GaNb3O9 (space group Pmc21); HSE06; theoretical min. direct gap: 4.12 eV; theoretical band gap including spin-orbit coupling: 4.09 eV; ρ$_{calc}$: 5.22 g/cm³; energy relative to competing phases: 102 meV atom⁻¹
Li2Ga2TiGeO8 (space group P2221), interstitial H; derived from HSE06, and from the study of a defect (r²SCAN, against HSE06's band edges, with one trapped carrier's self-interaction removed), and from the study of a defect (r²SCAN, against HSE06's band edges); ΔE$_f$(H⁺) for E$_F$ at the donor level of hydrogen: 1.63 eV